The (110) face of rocksalt InN (slab thickness = 11.5 Å) was studied in HSE06, where its calculated VBM–CBM gap equals 0.00 eV. When bulk InN (wurtzite, P63mc) is measured, the band gap is 0.7 eV (298 K, approximate).
Ge1 Mg1 P2 (#33) was studied in PBE, where its V/N equals 22.7 Å³ per atom.
A sheet of 3R-MoSSe (R3m) (1 layer) was studied in PBE, where its calculated minimum direct band gap equals 1.653 eV.
MgZnO2 (R-3m) was studied in PBE, where its enthalpy of formation equals -2.01 eV atom⁻¹.
The (100) face of Al1 Bi1 Ni2 (#31) (slab thickness = 5.9 Å) was studied in LDA, where its average distance from each atom to its closest neighbor equals 2.412 angstrom, its film thickness t from the outermost nuclear positions equals 4.585 angstrom and its shortest interatomic contact equals 2.300 angstrom.
Within PBE0@PBE, anatase HfO2 (I41/amd) (under -0.5% of biaxial strain in the (001) plane) is found to have a calculated widest gap in the density of states around E<sub>F</sub> of 7.083 eV and a calculated gap between the highest occupied and lowest unoccupied levels of 7.083 eV. As measured, unstrained HfO2 (phase not stated) has a band gap of 5.8 eV.
Within LDA, germanium replacing arsenic in Al2 As1 Sb1 (#115) (site fraction 1/8) is found to have a calculated widest gap in the density of states around E<sub>F</sub> of 0.776 eV and a calculated gap between the highest occupied and lowest unoccupied levels of 0.000 eV.
A neutral lead-on-tin antisite in Pb1 Se2 Sn1 Te1 (#160) (35 atoms per supercell, pure elements as reference) was studied in rVV10, where its formation energy equals 0.23 eV.
P substituting for Te (site 4 of 5) in Mg2Zn3Te5 (R3m) (1 in 20) was studied in PET-OMAD-S (machine-learned potential), where its ΔE<sub>sub</sub> equals 1.24 eV.
Within PET-MAD-S 1.6 (machine-learned potential), Au1 Ga2 In1 Sb4 (#6) is found to have a V/N of 30.3 Å³ per atom.
Within SevenNet-l3i5 (machine-learned potential), nitrogen replacing oxygen (5-fold site) in O3 Ru1 Sr1 (#74) (site fraction 1/18) is found to have a ΔE<sub>sub</sub> of 2.90 eV.
Within PBEsol, Al5 As1 P3 Sb1 (#6) is found to have a crystal density of 3.129 g/cc, an average distance from each atom to its closest neighbor of 2.407 angstrom, an a-axis length of 6.911 angstrom, a lattice parameter b of 4.002 angstrom, a unit-cell parameter c of 16.45 angstrom and a lattice parameter β (conventional cell) of 98.00 degrees.
Na2 Nb1 O6 Ta1 (#123) was studied in revPBE (remark: doubtful), where its hole eff. mass (directional harmonic avg.) equals 1.656 m0.
Within PBE, the (110) face of zincblende AlP (#216) (slab thickness = 11.6 Å) is found to have a CBM depth below vacuum of 4.45 eV.
The (010) surface of GeSe2 (Fdd2) (21.3 Å film) was studied in PBE0@PBE, where its CBM depth below vacuum equals 3.66 eV.
Al6 As1 P1 Sb4 (#21) was studied in MACE-MPA-0+D3(BJ) (machine-learned potential), where its V/N equals 26.1 Å³ per atom.
S2 Si1 Sn1 Te2 (#6) was studied in LDA, where its density of states N(E) averaged over approximately E<sub>F</sub> ± 0.2 eV equals 0.375 states/eV per atom.
C5 Hf8 (#166) was studied in r2SCAN (remark: doubtful: it includes the strain energy of another functional's geometry), where its enthalpy of formation equals -0.91 eV atom⁻¹.
Within LDA, the (001) face of B20 MnSi (#198) (slab thickness = 4.5 Å) (remark: doubtful: it includes the strain energy of another functional's geometry) is found to have a surface energy per unit area of 2.72 J/m^2.
Within HSE06, F4 Ga1 K1 (#119) (remark: doubtful: the result may owe much to the strain of another method's geometry) is found to have a calculated VBM–CBM gap of 7.31 eV.
Within PBE, the (001) face of β-MnB (slab thickness = 6.2 Å) is found to have a surface energy per unit area of 3.26 J/m^2.
Within revTPSS, the (100) face of Al4 Ga1 Sb5 (#44) (slab thickness = 8.7 Å) (remark: doubtful: it includes the strain energy of another functional's geometry) is found to have a surface energy per unit area of 0.56 J/m^2.
The (11-20) face of C1 Hf1 Mo1 N1 (#156) (slab thickness = 7.4 Å) was studied in r2SCAN, where its workfunction equals 4.06 eV.
The (010) face of N5 Sc4 Y1 (#71) (slab thickness = 9.2 Å) was studied in PBE (remark: doubtful: the gap is so narrow that the bands may be crossed or inverted), where its calculated VBM–CBM gap equals 0.12 eV.
Within PBEsol, the (100) face of C1 Co2 (#58) (slab thickness = 6.5 Å) is found to have a surface energy per unit area of 2.73 J/m^2.
The (101) face of As2 Co2 Sr1 (#139) (slab thickness = 11.1 Å) was studied in PBEsol, where its surface energy per unit area equals 1.08 J/m^2.
Co1 P2 Pt1 W2 (#31) was studied in MACE-MPA-0 (machine-learned potential), where its V/N equals 13.4 Å³ per atom.
C3 Si12 Sn1 (#119) was studied in PET-OMAD-S (machine-learned potential), where its enthalpy of formation equals 0.29 eV atom⁻¹.
The (100) face of Pb4 S1 Se2 Te1 (#12) (slab thickness = 21.3 Å) was studied in PBE0@PBE, where its VBM depth below vacuum equals 5.66 eV.
An isolated sheet of Bi4 S1 Se5 was studied in PBEsol, where its a-axis length equals 4.090 angstrom, its lattice parameter b equals 7.084 angstrom and its out-of-plane distance between the outermost atoms equals 7.026 angstrom.
Within LDA, V substituting for W (next to 3 S and 3 Se) in W2SSe3 (P3m1) (1 in 8) (remark: doubtful: it includes the strain energy of another functional's geometry) is found to have a ΔE<sub>sub</sub> of -0.28 eV.
Within MACE-MPA-0 (machine-learned potential), Ga3 Pd7 (#12) is found to have a V/N of 15.1 Å³ per atom.